Computed values

Ga2Al2BP5 [R3m], +1% biaxial strain in the (10-10) plane
functional: PET-OMat-S+D3(BJ) (machine-learned potential)
volume: 19 A^3/atom

α-CuGaO2
functional: hybrid DFT (HSE06)
enthalpy of formation: -1.4 eV/atom

Ag2 Au1 Hf3 Zn6 [Immm, #71]
functional: DFT (PBEsol)
volume: 16 A^3/atom

CsYCdCl6 [P312]
functional: DFT (PBEsol)
C33: 14.25 GPa
C44: 5.75 GPa
Poisson's ratio (Hill): 0.338
polycrystalline P-wave velocity: 2.713 km s⁻¹
speed of sound (shear waves, polycrystal): 1.343 km s⁻¹
Debye temperature from elastic wave velocities: 138.2 K

AgGa3 [P4/mmm]
functional: SG4
volume: 17 A^3/atom

Cr1 Mg2 O8 S1 [Amm2, #38]
functional: DFT (r2SCAN)
remark: doubtful
electron band mass: 2.79 m₀

alpha-NiS [P63/mmc]
functional: RPA@r2SCAN
remark: doubtful: it includes the strain energy of another functional's geometry
enthalpy of formation: -0.4 eV/atom
lab value: formation enthalpy -92.8 kJ/mol (NiAs type, 298 K)

NbAl [P4/nmm]
functional: WC
volume: 17 A^3/atom

Co3 Ga2 V1 [Cmmm, #65]
functional: DFT-LDA
N(E) within ~0.4 eV of EF: 1.095 states/eV per atom
spin polarisation in the vicinity of the Fermi level: 11.49 %
largest local magnetic moment (spin contribution): 0.359 μ_B

C1 Ta1 Ti1 Zn1 [R3m, #160]
functional: DFT (PBEsol)
frequency of the lowest Γ-point optical mode (negative values denote imaginary frequencies): 106.1 cm^-1
phonon-induced electrical resistivity parallel to the basal plane at 300 K: 39.48 μΩ-cm
c-axis electron-phonon resistivity at 300 K: 47.86 μΩ-cm
total EPC strength λ: 0.663
electron mean free path at 300 K: 3.216 nm

C3 O8 Si1 [C2, #5]
functional: TM
remark: doubtful
electron band mass: 1.74 m₀

Mg2 Se1 Te1 [R-3m, #166]
functional: DFT-LDA
remark: doubtful: it includes the strain energy of another functional's geometry
energy relative to the P3m1 phase: -16.60 meV/atom

Al1 O4 W1 [Cmmm, #65], +2% (001) biaxial strain
functional: DFT (r2SCAN)
remark: without LO-TO splitting
maximum zone-center phonon frequency (no LO-TO splitting): 843 cm^-1

Ti4GeC2S [P-6m2]
functional: r2SCAN+rVV10
calculated VBM–CBM gap: 0.0 eV

Ag2Al2SO3 [Pc]
functional: DFT-LDA
enthalpy of formation: -1.8 eV/atom

Pt1 Se6 Ti1 Zr1 [P3m1, #156]
functional: r2SCAN+D3(BJ)
density ρ: 6.503 g/cm³
mean nearest-neighbour (NN) spacing: 2.584 Å
unit-cell parameter a: 3.686 Å
lattice parameter c: 17.53 Å
⟨dNN⟩ (Zr site, 6-fold coordination): 2.670 Å

AgCNS [C2/c]
functional: BLYP
mean electronic dielectric constant ε∞: 4.803
n_avg (long-wavelength limit, mean over directions): 2.192

Ca1 Ga3 Zn1 [I-4m2, #119]
functional: DFT (PBEsol)
incompressibility: 64 GPa

Cu2 In1 Ni2 Sn1 [I4mm, #107]
functional: hybrid DFT (HSE06)
enthalpy of formation: -0.1 eV/atom

Ba2 Ca2 Ge1 Si1 Te8 [Pm, #6]
functional: DFT (PBEsol)
remark: doubtful: the gap is so narrow that the bands may be inverted
directionally averaged hole effective mass (harmonic mean): 0.338 m₀

Ga1 Ge2 Mg1 Y1 [P3m1, #156]
functional: DFT (PBEsol)
enthalpy of formation: -0.5 eV/atom

ilmenite-type MgSnO3 [R-3, #148]
functional: DFT-LDA
enthalpy of formation: -2.4 eV/atom

CsKPdCl4 [Pmmm], +3% biaxial strain in the (001) plane
functional: DFT (PBEsol)
volume: 34 A^3/atom

CoSi [Pnma], +1% uniaxial strain along [010]
functional: GFN1-xTB (tight binding)
remark: doubtful: it relaxed to a cell whose proportions differ from the given one's by over 8%
volume: 13 A^3/atom